DFT results

monoclinic ZrO2 in P21/c, S on O's site, on the O site with 3 Zr neighbours at a mean 2.09 Å, net spin 0 μB at charge +4 and 1 μB at charge +3; DD-r2SCAN (remark: it has rearranged away from the named sites; one charge is never the lowest (negative U); a lower electronic state was found; one vibration describes it poorly; the host also self-traps holes; such barriers missed their lab check, and real ones can be far lower); classical hole capture barrier at charge +3 from the configuration coordinate diagram 0.01 eV; Marcus barrier for hole capture in charge state +3 0.01 eV
Si-I, pair made of B on a lattice site and Zn on a lattice site, charge 0, spin 1/2, about Cs symmetry, nucleus: Si with 3 Si at 2.32 to 2.36 Å and 1 Zn at 2.42 Å, with the most spin, mean of 2 alike; r2SCAN on HSE06 geometries (remark: the ground state is unsure; probably depends on the cell's size); integrated spin magnetization in the atom's Voronoi volume 0.127 electrons
Sn-substituted Pbca ZrO₂ (antipolar orthorhombic), Sn/(all cations) = 6.25%, stress-free, one quasi-random Zr30Sn2O64 cell; DFT (LDA) (remark: not checked against measurements); pseudocubic short-axis length 4.986 Å; length of the middle pseudocubic axis 5.030 Å; largest of the three pseudocubic cell lengths 5.208 Å
bare Ru(0001), reaction AcOH → C2H3O2* + H* (by C-H scission; AcOH = acetic acid), 1.01 nm² cell, gas at 10 Pa; transition-state theory on optB88-vdW//r2SCAN+rVV10 (remark: r2SCAN+rVV10 missed its lab check on sticking probabilities; assumes that the H is carried off); log10 of the net rate per site in s⁻¹ at 150 °C, for this reaction in the absence of competing ones 3.4; log10 of the net rate per site in s⁻¹ at 250 °C, for this reaction in the absence of competing ones 2.6; log10 of the net rate per site in s⁻¹ at 350 °C, for this reaction in the absence of competing ones 2.0; log10 of the net rate per site in s⁻¹ at 450 °C, for this reaction in the absence of competing ones 1.6
gas-phase EI fragmentation GeHBr₂ + e⁻ → [GeBr₂]⁺ + H + 2e⁻; PBE0-D3(BJ)//ωB97X-D3(BJ) (remark: not checked against measurements); thermodynamic threshold (T = 0 K) 10.89 eV
AbA AbA-stacked WS₂ bilayer at 0° twist, under a vertical pressure of 8 GPa, sites lettered from the bottom, anions in capitals; r2SCAN+rVV10 (remark: not checked against measurements); relative enthalpy ΔH with respect to AbA BcB stacking 303.63 meV per unit cell; spacing of the atomic planes bounding the van der Waals gap 3.169 Å
beta-Si₃N₄ (0001) surface, 6.0 NH₂/nm² + 6.0 NH/nm², reaction N-SiH(NMe2)2* + NH3 → N-SiH(NH2)(NMe2)* + HNMe2 (co-reactant's ligand exchange; following N-H* + SiH(NMe2)3 → N-SiH(NMe2)2* + HNMe2; the grafted Si is bonded to one NH of the surface), 1.50 nm² cell; r2SCAN+rVV10; product-state bond length of the newly formed Si–N bond 1.71 Å
pristine freestanding hexagonal SiO₂ bilayer with one NO molecule on it, in its physisorption well on the way out; r2SCAN+rVV10; maximum atomic displacement Δr_max within the membrane 0.06 Å; total magnetic moment μ_tot (spin contribution) 1 Bohr magnetons
gaseous ZrCl(NH2), name: amidochlorozirconium; CCSD(T)//ωB97X-D3(BJ) (remark: not checked against measurements; a ground state's spin is unsure); vertical ionization potential 6.83 eV; adiabatic ionization energy 6.57 eV; electron affinity (vertical) 0.99 eV; AEA 1.13 eV
gaseous ScCl3, 10 Pa in 100 Pa of N2; ωB97M-V//PBE0-D3(BJ) (remark: not checked against measurements); log10 of the equilibrium fraction of formula units present as monomers at 100 °C -7.5; log10 of the equilibrium fraction of formula units present as monomers at 200 °C -4.6; log10 of the equilibrium fraction of formula units present as monomers at 300 °C -2.6; log10 of the equilibrium fraction of formula units present as monomers at 400 °C -1.3
[CeF(H₂O)₇]3+ (solvent: water), square antiprismatic, singlet; ωB97M-V/SMD//B3LYP-D4 with 12 explicit outer waters; total charge on the outer waters from IAO population analysis 0.83 e
a shorted capacitor of tetragonal (P4mm) BaTiO3 (001) between Ir(001) electrodes, 17 cation planes thick, ending in BaO, fcc Ir strained to fit the film, abrupt single-domain model; TASK on r2SCAN+rVV10 geometries (remark: the same calculation in HSE06 missed its lab check; carriers spilled into the film in r2SCAN+rVV10, so barriers and fields reflect a pinned band edge, not the interface); EC − EF at the interface that the polarisation points away from -0.28 eV; n-type Schottky barrier with polarisation pointing towards the interface 0.97 eV; hole barrier Φh at the interface with negative bound polarization charge 2.92 eV; p-type SBH (polarization into the interface) 1.67 eV
alpha-GeTe in R3m, #160, Rh incorporated on the Ge sublattice, in the growth that favours it most, with chemical potentials relative to the elements of -1.58 eV for Rh and -0.08 eV for Ge; r2SCAN+rVV10 with HSE06 band edges (remark: not checked against measurements); formation energy (charge -2, Fermi level at VBM) 2.51 eV; formation energy (charge -3, Fermi level at VBM) 2.69 eV
gas-phase reaction Lu(OiPr)3 → Lu(OH)(OiPr)2 + propene; transition-state theory on CCSD(T)//PBE0-D3(BJ) (remark: not checked against measurements); log10 k_uni (s⁻¹) in the high-pressure limit at 200 °C -18.4; log10 k_uni (s⁻¹) in the high-pressure limit at 300 °C -13.0; log10 k_uni (s⁻¹) in the high-pressure limit at 400 °C -9.1
uncharged aqueous species [WOCl₂(OH)(H₂O)₂], distorted octahedral, doublet; ωB97M-V/SMD//B3LYP-D4 with no outer waters; HOMO eigenvalue -8.413 eV; E_LUMO (possibly a diffuse state) -0.200 eV; ΔE_solv (continuum model) -140.2 kJ/mol; dipole moment μ 13.52 D
uncharged aqueous species [MoO₂F(OH)(H₂O)₂], octahedral, singlet; ωB97M-V/SMD//B3LYP-D4 with 12 explicit outer waters; total charge on the outer waters from IAO population analysis 0.21 e
gaseous Ti(NMe2)⁻, triplet, anion of: (dimethylamido)titanium; B2GP-PLYP-D3(BJ)//ωB97X-D3(BJ) (remark: the singlet is spin-contaminated, so the true gap is probably about twice this); electronic energy of the singlet state with respect to the triplet state 0.47 eV
F occupying the oxygen site in a-InGaZnO₄, at an O site originally bonded to Ga at 1.93 Å, Zn at 1.95 Å, Ga at 1.97 Å; DFT-HSE06 (remark: a learned potential made the glass; not checked against measurements; one site in one model; includes a lasting rearrangement of the glass); (+/−) CTL below the CBM -1.00 eV
amorphous In-Zn oxide (In:Zn = 1:5), O atom (bonded to 4 Zn; 3.04 Å from the defect) at interstitial H (charge -1; as a hydroxyl; nearest metals In at 2.3 Å, Zn at 2.4 Å, Zn at 2.5 Å, Zn at 2.5 Å and Zn at 2.6 Å); DFT-r2SCAN (remark: not checked against measurements; a learned potential made the glass; metals trap two of the electrons, and in HSE06 such forms are almost never as stable as charge +1; without the cell's charged background, about 0.2 eV higher per unit of positive charge; with the core hole its sign may differ); initial-state O 1s core-level binding energy shift relative to the O average in the defect-free film 0.22 eV; initial-state oxygen 1s core-electron binding energy minus that of the same atom without the defect -0.11 eV
Cl substituting for Co at the coincidence interface of Si-terminated CoSi2(111) with bcc Ta(110), substituting for Co 0.4 Å from the interface plane, one solute atom per 1.22 nm², matched at 5:8 surface cells, rotated by 24.7°, Ta strained by 0.5% and -1.5%; DFT-r2SCAN (remark: not checked against measurements; an idealized interface, with no sites tried inside the Ta; the solute relaxes over 1 Å off that site); impurity segregation energy with respect to a substitutional lattice site in bulk CoSi₂ (negative if bound) 0.17 eV
[Mn(HO₂)₂(H₂O)₄]⁺(aq), octahedral, quintet, ligand bound by 2 O, protonated at O ×2; ligand, in any protonation state: peroxide; ωB97M-V/SMD//B3LYP-D4 with no outer waters; ligand O–Mn Wiberg bond order 0.57; smallest Mn–O(water) Wiberg bond index (WBI) 0.14; highest WBI among the Mn–H2O bonds 0.23
polar orthorhombic (Pca21) HfO₂, (001) film at 0% biaxial strain, uniform polarization reversal through the tetragonal structure; DFT-PBEsol (remark: not checked against measurements); barrier height for polarization switching 82.9 meV per formula unit; ferroelectric polarization Ps along c, half of the total reversal 2P_s 54.4 μC/cm2
AlN(0001), with NH2 on three in four of the top Al atoms and NH3 on the rest, carrying the product of Mo(CO)6 → Mo(CO)5* + CO, H2 adsorbed, 1.00 nm² cell; r2SCAN+rVV10 (remark: not checked against measurements; the polar slab has an unscreened field); adsorption energy for molecular (undissociated) adsorption, negative if favourable -0.07 eV
S substituting for Si at the coincidence interface of tetragonal MoSi2(110) with β-Si3N4(0001), one solute atom per 0.53 nm², matched at 3:1 surface cells, rotated by 29.9°, Si3N4 strained by 3.1% and 2.8%; DFT-r2SCAN (remark: this method missed its lab check; an idealized interface, with no sites tried inside the Si3N4; the fracture surfaces are metastable); Rice-Wang change in work of separation per solute atom, solute on the MoSi₂ fracture surface (negative if embrittling) 0.42 eV; shift in the work of separation per unit interface area due to segregation, for cleavage leaving the solute on MoSi₂ 0.13 J/m2
neutral loss of NH₃ on electron ionization of gaseous InCl₃(NH₃) (products: InCl₃⁺ + NH₃ + 2 e⁻); r2SCAN-D4//ωB97X-D3(BJ) (remark: not checked against measurements); thermodynamic threshold (T = 0 K) 12.02 eV
the reaction CH3N(CH3)CH2C(CH2)O* + O* → CH3N(CH2)CH2C(CH2)O* + OH* on Cu(111); rev-vdW-DF2 (remark: not checked against measurements); energy of reaction with all species adsorbed separately 0.16 eV
monoclinic Hf1 O4 Zr1 in Pc, #7, Hf-site vacancy, polar orthorhombic phase, Hf and Zr in alternate (001) planes, charge -2; DFT-r2SCAN; O Bader charge (one atom, 1.7 Å from the defect center) -0.63 e; O Bader charge (one atom, 2.1 Å from the defect center) -0.77 e; O Bader charge (one atom, 2.3 Å from the defect center) -1.25 e; O Bader charge (mean of 2 atoms, 2.4 Å from defect centre) -1.28 e; O Bader charge (mean of 2 atoms, 2.5 Å from defect centre) -1.25 e; O Bader charge (one atom, 3.3 Å from the defect center) -1.32 e
orthorhombic Ni1 Si1 in Pnma, #62, nickel atoms randomly occupying silicon lattice sites, 3.1 per 100 lattice sites, or 6% of the Si sites; r2SCAN on PBEsol geometries (remark: a cell changed shape, which a film might not allow); density of states at the Fermi level 0.29 states/(eV atom)
an O vacancy with added 2 H near the interface of amorphous Al2O3 on amorphous In3GaZn2O8, 5.2 Å into the amorphous Al2O3 from interface 1; DFT-r2SCAN (remark: one site in one model; a nearby site is lower; a lower state of another sort isn't counted; a lower structure may be missing; the passivant doesn't stay bonded at the defect; not checked against measurements); Eb relative to 2 free H atoms (positive if bound), EF at the VBM of a-In₃GaZn₂O₈ 7.01 eV; E_bind(2 H) referenced to free atoms, positive for binding, at EF = midgap of a-In₃GaZn₂O₈ 5.83 eV
gaseous cod, 10 Pa in 100 Pa of N2, cod: 1,5-cyclooctadiene; unimolecular rate theory on ωB97M(2)//PBE0-D3(BJ) (remark: the same calculation in ωB97M-V missed its lab check on main-group rates; faster routes may be missing); log10 of the summed rate of all one-step unimolecular decomposition pathways in s⁻¹ at 100 °C -27.5; log10 of the summed rate of all one-step unimolecular decomposition pathways in s⁻¹ at 200 °C -18.9; log10 of the summed rate of all one-step unimolecular decomposition pathways in s⁻¹ at 300 °C -13.3; log10 of the summed rate of all one-step unimolecular decomposition pathways in s⁻¹ at 400 °C -9.3; temperature where the summed rate of all one-step unimolecular decomposition channels equals 0.01 s⁻¹ 685 °C
elementary step CHNH* + * → CNH* + H* on Mo(321); RPBE//rev-vdW-DF2; energy barrier for the surface reaction from the adsorbed initial state 0.61 eV
interstitial H near the interfaces of HfO₂ on an interfacial SiO₂ layer on Si(001), 6.5 Å into the Si from interface 1, the upper (001) face of Si against SiO2, bonded to 2 Si at charge +1, bonded to 1 Si at charge -1; TASK (remark: one site in one model; a metastable level in HSE06; its depth differs with its charge; the same calculation in HSE06 missed its lab check); (+1/0) charge transition level above the Si VBM 0.70 eV